Computed values

1. SnZrTe10, freestanding sheet: DFT-PBEsol (remark: doubtful) WF 5.07 eV
2. C40 NbSi2 in P6222, (0001) surface, 8.8 Å film: PET-OMAD-S (machine-learned potential) specific surface energy 2.13 J/m^2
3. monoclinic ZrHf5N6 in C2/m: rev-vdW-DF2 (remark: doubtful: it includes the strain energy of another functional's geometry) heat of formation -2.02 eV/atom
4. Zn3SSeTe in P3m1, neutral Te vacancy, 24-atom cell, from the pure elements: SevenNet-l3i5 (machine-learned potential) formation enthalpy 2.60 eV